First-principles data

Nb$_2$Fe$_2$In (space group #127)
functional: PBEsol+DMFT
largest lasting moment of a d shell in the paramagnet: 0.368 μB
largest instantaneous moment of a d shell: 1.799 μB
mass enhancement of the quasiparticles: 1.414

CaIrO3-type manganese metagermanate
functional: PBEsol+DMFT
remark: not the ground state
largest lasting moment of a d shell in the paramagnet: 4.852 μB
largest instantaneous moment of a d shell: 4.867 μB